Computed values

Calculations on trigonal Hg₃AsSeBr in P3 with r2SCAN+rVV10 yield a crystallographic density Dx of 7.86 g/cm^3, a decomposition energy (negative if stable) of 44 meV atom⁻¹ and an E_coh of 1.80 eV/atom.
Calculations on NiSi2P3 in Imm2 with r²SCAN yield a crystallographic density Dx of 3.35 g/cm^3, a decomposition energy (negative if stable) of 3 meV atom⁻¹, an E_coh of 4.34 eV/atom and a total density of states (TDOS) at EF of 0.21 per eV per atom.
Calculations on tetragonal BaBeF₄ (barium fluoroberyllate) in I4₁/a with r²SCAN yield a crystallographic density Dx of 4.40 g/cm^3, a decomposition energy (negative if stable) of 36 meV atom⁻¹ and an E_coh of 5.46 eV/atom.
Calculations on tetragonal RbRuOF₄ in P4/mmm with r²SCAN yield a crystallographic density Dx of 3.78 g/cm^3, a decomposition energy (negative if stable) of -23 meV atom⁻¹ and an E_coh of 4.13 eV/atom.
Calculations on orthorhombic La₄Cu₃MoO₁₂ in Pmmn with r²SCAN yield a crystallographic density Dx of 5.75 g/cm^3, a decomposition energy (negative if stable) of 26 meV atom⁻¹ and an E_coh of 5.92 eV/atom.
With r2SCAN+rVV10, we obtain for Ac3Au3As4 in I-43d a crystallographic density Dx of 10.33 g/cm^3, a decomposition energy (negative if stable) of 58 meV atom⁻¹ and an E_coh of 4.55 eV/atom.
Calculations on orthorhombic LiGdTi₂O₆ in Pmc2₁ with r2SCAN+U yield a crystallographic density Dx of 5.38 g/cm^3 and a decomposition energy (negative if stable) of -3 meV atom⁻¹.
Calculations on tetragonal Nb₃Si in I4̄ (spin-unpolarized) with r²SCAN yield a crystallographic density Dx of 7.47 g/cm^3, an E_coh of 6.44 eV/atom and a total density of states (TDOS) at EF of 0.69 per eV per atom. When Nb3Si (Ti3P type, P42/n) is measured, the density is 7.52 g/cm³ (from lattice parameters).
With r2SCAN+rVV10, we obtain for EuZnSn in P63mc a crystallographic density Dx of 7.63 g/cm^3, a decomposition energy (negative if stable) of -48 meV atom⁻¹, an E_coh of 3.17 eV/atom and a total density of states (TDOS) at EF of 0.19 per eV per atom.
Calculations on orthorhombic Nd(OH)₃·H₂O in Pnma with PBEsol yield a crystallographic density Dx of 3.94 g/cm^3.
With r2SCAN+rVV10, we obtain for orthorhombic Cd₂PtS₄ in Cmmm a crystallographic density Dx of 6.02 g/cm^3, a decomposition energy (negative if stable) of 62 meV atom⁻¹ and an E_coh of 3.59 eV/atom.
With PBE, we obtain for cubic ZrZn in Pm3̄m a crystallographic density Dx of 6.99 g/cm^3, a decomposition energy (negative if stable) of -47 meV atom⁻¹, an E_coh of 3.94 eV/atom and a total density of states (TDOS) at EF of 0.20 per eV per atom.
With r2SCAN+rVV10, we obtain for CsRb2As in P63mc a crystallographic density Dx of 3.63 g/cm^3, a decomposition energy (negative if stable) of 12 meV atom⁻¹ and an E_coh of 1.81 eV/atom.
Calculations on trigonal TlLuS₂ in P3̄m1 with r²SCAN yield a crystallographic density Dx of 7.26 g/cm^3, a decomposition energy (negative if stable) of 34 meV atom⁻¹ and an E_coh of 4.73 eV/atom.
With r²SCAN, we obtain for orthorhombic Cu₂Te₃ in Immm a crystallographic density Dx of 6.33 g/cm^3, a decomposition energy (negative if stable) of 132 meV atom⁻¹, an E_coh of 2.85 eV/atom and a total density of states (TDOS) at EF of 0.33 per eV per atom.
Calculations on orthorhombic Na₂CuAlAs₂ in Pccm with r²SCAN yield a crystallographic density Dx of 4.08 g/cm^3, a decomposition energy (negative if stable) of -14 meV atom⁻¹ and an E_coh of 3.11 eV/atom.
Calculations on hexagonal PtBe₂ in P6₂22 with r²SCAN yield a crystallographic density Dx of 11.31 g/cm^3, an E_coh of 5.06 eV/atom and a total density of states (TDOS) at EF of 0.18 per eV per atom.
Calculations on orthorhombic Ba₄Fe₃O₇ in Imm2 with r2SCAN+U yield a crystallographic density Dx of 6.01 g/cm^3 and a decomposition energy (negative if stable) of 60 meV atom⁻¹.
With r²SCAN, we obtain for tetragonal V₅Ga₃ in I4/mcm a crystallographic density Dx of 6.82 g/cm^3, an E_coh of 4.27 eV/atom and a total density of states (TDOS) at EF of 0.22 per eV per atom.
With r²SCAN, we obtain for orthorhombic GdCoGa in Pnma a crystallographic density Dx of 8.59 g/cm^3, a decomposition energy (negative if stable) of 117 meV atom⁻¹, an E_coh of 4.21 eV/atom and a total density of states (TDOS) at EF of 0.63 per eV per atom.
Calculations on hexagonal ZnMoO₄ (zinc molybdate) in P6₃mc with PBE yield a crystallographic density Dx of 2.38 g/cm^3, a decomposition energy (negative if stable) of -39 meV atom⁻¹ and an E_coh of 5.17 eV/atom. Experiment gives ZnMoO4 (P-1) a density of 4.34 g/cm³.
Calculations on BaTm2O4 in Cmcm with PBE yield a crystallographic density Dx of 8.28 g/cm^3 and a decomposition energy (negative if stable) of 40 meV atom⁻¹.
With PBE, we obtain for tetragonal LaCo₂B₂ in I4/mmm a crystallographic density Dx of 6.96 g/cm^3, a decomposition energy (negative if stable) of -51 meV atom⁻¹, an E_coh of 5.84 eV/atom and a total density of states (TDOS) at EF of 0.44 per eV per atom.
With r2SCAN+rVV10, we obtain for tetragonal IrOF₄ in I4/m a crystallographic density Dx of 6.38 g/cm^3, a decomposition energy (negative if stable) of 25 meV atom⁻¹ and an E_coh of 3.76 eV/atom.